Computed values

crystal, space group, system, functional, remark, result
ZrSi, P63/mmc, -1.6% biaxial strain in the (0001) plane, GGA-PBEsol, "doubtful: the k-mesh, or the interpolation on it, may be too coarse", mean density of states in a window of roughly ±0.2 eV centred on E_F 0.411 states/eV per atom; avg. Fermi velocity v_F 3.805 10⁵ m/s
Co1 Cu1 Sn2 Ta2, P3m1, lattice fixed to that of Hf₂CoCuSn₂, GGA-PBEsol, doubtful, mean density of states in a window of roughly ±0.2 eV centred on E_F 0.462 states/eV per atom